Simulation summary

Within BEEF-vdW, Au₇AgSn₂Sb₂ (C2/m) is found to have a density of states within about 0.4 eV of the Fermi energy of 0.394 states/eV per atom.

Within r2SCAN, a neutral Ta-on-Zr antisite in ZrTaNb4N6 (P3m1) (48-atom cell) is found to have a density of states within about 0.4 eV of the Fermi energy of 0.236 states/eV per atom.

Zr5TiN6 (P-6) was studied in HSE06, where its density of states within about 0.4 eV of the Fermi energy equals 0.397 states/eV per atom.

Within MS0, La₂Rh₄AuAs₃ (P4̄m2) is found to have a density of states within about 0.4 eV of the Fermi energy of 0.547 states/eV per atom.

Within LDA, A15 Ta₃Sn is found to have a density of states within about 0.4 eV of the Fermi energy of 1.014 states/eV per atom.

ZrSbSe (C2/m) was studied in HSE06, where its density of states within about 0.4 eV of the Fermi energy equals 0.174 states/eV per atom.

Within HSE12s, MgSnIn₄Se₈ (R3m) is found to have a density of states within about 0.4 eV of the Fermi energy of 0.151 states/eV per atom.

NbFe8Al3 (P3m1) was studied in PBEsol, where its density of states within about 0.4 eV of the Fermi energy equals 1.020 states/eV per atom, its spin polarisation near the Fermi level equals 1.05 % and its max. atomic spin moment m_s equals 1.515 μB.

Within SOGGA11, TiMoSe₃Te (P3m1) is found to have a density of states within about 0.4 eV of the Fermi energy of 0.358 states/eV per atom.

Within HSE12s, In substituting for Ga in LaPdGa (P31m) (1 in 9) is found to have a density of states within about 0.4 eV of the Fermi energy of 0.534 states/eV per atom.

Within PBEsol, Ta₄VCrC₄ (R3̄m) is found to have a density of states within about 0.4 eV of the Fermi energy of 0.509 states/eV per atom, a spin polarisation near the Fermi level of 30.78 % and a max. atomic spin moment m_s of 1.344 μB.

Within SG4, a neutral Ag vacancy in Pd2AgSn (P4/mmm) (32-atom cell) is found to have a density of states within about 0.4 eV of the Fermi energy of 0.450 states/eV per atom.

Substitutional Cd on the Al site in Ca₂Zn₃Ga₄Al (P4̄m2) (substituted fraction x = 1/4) was studied in LDA, where its density of states within about 0.4 eV of the Fermi energy equals 0.314 states/eV per atom.

Ta₃Pt (Pm3̄n) was studied in r2SCAN, where its density of states within about 0.4 eV of the Fermi energy equals 0.949 states/eV per atom.

ZrN (zirconium mononitride) (P6̄2m) was studied in MS0, where its density of states within about 0.4 eV of the Fermi energy equals 0.550 states/eV per atom.

Ti₂IrCo₂PtAl₂ (P4̄m2) was studied in HSE06, where its density of states within about 0.4 eV of the Fermi energy equals 0.238 states/eV per atom, its spin polarisation near the Fermi level equals 99.48 % and its max. atomic spin moment m_s equals 1.754 μB.

Substitutional Co on the Pd site (site 1 of 5) in NbPd₁₄Zn (P4/mmm) (substituted fraction x = 1/28) was studied in PBEsol, where its density of states within about 0.4 eV of the Fermi energy equals 1.044 states/eV per atom, its spin polarisation near the Fermi level equals -9.20 %, its total spin magnetic moment of the cell equals 2.992 μB and its max. atomic spin moment m_s equals 2.201 μB.

Mg substituting for Ta in C15 TaV2 (Fd-3m) (1 in 8) was studied in HSE06, where its density of states within about 0.4 eV of the Fermi energy equals 0.701 states/eV per atom.

Hf₆TiC₄N₃ (R3m) was studied in r²SCAN+D3(BJ)-ATM, where its density of states within about 0.4 eV of the Fermi energy equals 0.213 states/eV per atom.

Substitutional Mn on the Ti site in MgTi₂O₄ (Fd3̄m) (x_Mn = 25%) was studied in r2SCAN, where its density of states within about 0.4 eV of the Fermi energy equals 0.250 states/eV per atom, its spin polarisation near the Fermi level equals 76.98 %, its total spin magnetic moment of the cell equals 6.996 μB and its max. atomic spin moment m_s equals 4.297 μB.

Substitutional Sb on the As site (site 1 of 2) in Hf₂As (P31m) (substituted fraction x = 1/9) was studied in HSE06, where its density of states within about 0.4 eV of the Fermi energy equals 0.574 states/eV per atom.

Within SCAN, SnSTe (R3m) is found to have a density of states within about 0.4 eV of the Fermi energy of 0.254 states/eV per atom.

Substitutional Mn on the vanadium site in A15 V₃Pd (substituted fraction x = 1/24) was studied in r2SCAN (remark: doubtful), where its density of states within about 0.4 eV of the Fermi energy equals 1.036 states/eV per atom, its spin polarisation near the Fermi level equals -2.69 %, its total spin magnetic moment of the cell equals 0.275 μB and its max. atomic spin moment m_s equals 3.259 μB.

A neutral H interstitial in Sr2MgIr4Ge3 (P-4m2) (30-atom cell) was studied in HSE06, where its density of states within about 0.4 eV of the Fermi energy equals 0.289 states/eV per atom.